First-principles data

Formula & Space group & Case & Theory & Result \\
\hline
In$_2$O$_3$ (indium oxide) & P6$_3$/mmc, hexagonal & - & BLYP & lowest optical phonon at the zone centre (negative if imaginary) 63.17 cm⁻¹ \\
Al$_3$B$_2$As$_5$ & R3m, rhombohedral & (10$\bar{1}$0) biaxial strain, ε = +2.4% & HSE06 & lowest optical phonon at the zone centre (negative if imaginary) 57.60 cm⁻¹ \\
Y$_4$PSb$_3$ & Cmmm, orthorhombic & - & r2SCAN & lowest optical phonon at the zone centre (negative if imaginary) 74.58 cm⁻¹ \\
BiAg$_3$Se$_4$ & P$\bar{4}$3m, cubic & - & r2SCAN & lowest optical phonon at the zone centre (negative if imaginary) 25.52 cm⁻¹ \\
NiRhNb & P6$_3$/mmc, hexagonal & - & HSE06 & lowest optical phonon at the zone centre (negative if imaginary) 93.72 cm⁻¹ \\
Ga$_3$InSb$_4$ & R3m, rhombohedral & - & LDA & lowest optical phonon at the zone centre (negative if imaginary) 31.52 cm⁻¹ \\
CsCl-type rhodium aluminide & - & (110) biaxial strain, ε = -1% & CHGNet 0.3.0 (machine-learned potential) & lowest optical phonon at the zone centre (negative if imaginary) 123.0 cm⁻¹ \\
LaNiO2 & P4/mmm & - & PET-OMat-S (machine-learned potential) & lowest optical phonon at the zone centre (negative if imaginary) -53.40 cm⁻¹ \\
HfTi3Cu2 & P4mm & - & PET-OMat-S (machine-learned potential) & lowest optical phonon at the zone centre (negative if imaginary) 84.76 cm⁻¹ \\
V$_4$WMo & F$\bar{4}$3m, cubic & - & r2SCAN & lowest optical phonon at the zone centre (negative if imaginary) 164.4 cm⁻¹ \\
AgRbBr$_2$ & P4/nmm, tetragonal & in the CsAgBr$_2$ lattice & r2SCAN+D3(BJ)-ATM & lowest optical phonon at the zone centre (negative if imaginary) 23.94 cm⁻¹; mean electronic relative permittivity 3.138; long-wavelength refractive index (mean over directions) 1.771; birefringence (extraordinary less ordinary index) -0.060 \\
CdCuHf & P4/nmm, tetragonal & - & PBEsol & lowest optical phonon at the zone centre (negative if imaginary) 58.57 cm⁻¹ \\